Computed values

With r2SCAN+rVV10, we obtain for the etch step *OH + *OH → *O + H2O(g) (H2O forming from OH and a neighbouring OH; once the site has reacted with 2 HCl) on pristine β-Ga2O3(010) (1.37 nm² cell) (remark: the initial surface may have a lower form; the surface is metastable, as it has a lower form) a highest occupied level of the slab (before the step, relative to vacuum) of -6.16 eV and a lowest unoccupied level of the slab (before the step, relative to vacuum) of -4.30 eV. With r2SCAN+rVV10, we obtain for W(110), with half a layer of O in threefold hollows (2×1), after adsorbing 7.1 F per nm² (1.13 nm² cell) (remark: a rebuilt layer, which a real surface needn't reach; this method missed its lab check on level shifts) a work function of 6.15 eV and a change in work function from the unmodified surface of 1.02 eV.